First-principles data

At the DFT (PBEsol) level, half-Heusler TiNiGe in F-43m shows a ΔE_f of -0.75 eV per atom.
At the DFT (PBEsol) level, YLaSb2Te2 in P4mm shows a ΔE_f of -1.22 eV per atom.
At the r2SCAN meta-GGA level, GeSiO4 in C2 (C2 order with 12% unlike pairs) (remark: doubtful: it includes the strain energy of another functional's geometry) shows a ΔE_f of -2.30 eV per atom.
According to TPSS, SrIn2Si2 in P4mm (remark: doubtful: it includes the strain energy of another functional's geometry) has a ΔE_f of 0.01 eV per atom.
At the DFT (PBE) level, Sn2CGe in R3m shows a ΔE_f of 0.64 eV per atom.
At the MS2 level, Ti₂NbW₃Al₁₀ in No. 99 (remark: doubtful: it includes the strain energy of another functional's geometry) shows a ΔE_f of -0.21 eV per atom.
At the MACE-MPA-0 (machine-learned potential) level, BaSrTiSnO₆ in No. 47 shows a ΔE_f of -2.78 eV per atom.
At the PBE+D3(BJ) level, Cd₂AsI in No. 160 shows a ΔE_f of -0.28 eV per atom.
At the DFT-LDA level, Li₂ZrTeO₆ in No. 146 shows a ΔE_f of -2.48 eV per atom.
According to PET-OMat-S (machine-learned potential), InB7N8 in P-6m2 (remark: doubtful: it includes the strain energy of another functional's geometry) has a ΔE_f of 0.11 eV per atom.
According to r2SCAN meta-GGA, MoAg in No. 129 (remark: doubtful: it includes the strain energy of another functional's geometry) has a ΔE_f of 0.44 eV per atom.
According to PET-MAD-S 1.6 (machine-learned potential), Ru9Pt in P-6m2 has a ΔE_f of 0.01 eV per atom.
According to rev-vdW-DF2, Hf2SeSF4 in P4/mmm has a ΔE_f of -2.80 eV per atom.
According to RPBE, CdMgSSe in No. 156 has a ΔE_f of -0.98 eV per atom.
According to SCAN, ScZrTaV in Pmm2 (remark: doubtful: it includes the strain energy of another functional's geometry) has a ΔE_f of 0.29 eV per atom.
According to DFT (PBE), TiTaAl₂ in No. 123 has a ΔE_f of -0.31 eV per atom.
At the DFT (PBEsol) level, Li3TlTe3 in Pm-3m (remark: doubtful: it includes the strain energy of another functional's geometry) shows a ΔE_f of -0.48 eV per atom.
According to DFT (PBE), BeMn₂S₂Se in No. 156 (remark: not the ground state) has a ΔE_f of -0.54 eV per atom.
According to PBE+U, Gd9W4Sb in P63/mmc has a ΔE_f of 0.09 eV per atom.
At the r2SCAN meta-GGA level, LiBiO₃ in No. 148 (remark: doubtful: it includes the strain energy of another functional's geometry) shows a ΔE_f of -1.33 eV per atom.
According to rSCAN, NbNO in No. 109 (remark: doubtful: it includes the strain energy of another functional's geometry) has a ΔE_f of -1.97 eV per atom.
According to PET-OMat-S (machine-learned potential), CrFe₃ in No. 166 (remark: not the ground state) has a ΔE_f of 0.15 eV per atom.
At the PET-OMat-S (machine-learned potential) level, fluorite-type PtSn₂ shows a ΔE_f of -0.45 eV per atom.
According to DFT (PBE), Hf₃N₄ in No. 220 has a ΔE_f of -1.39 eV per atom.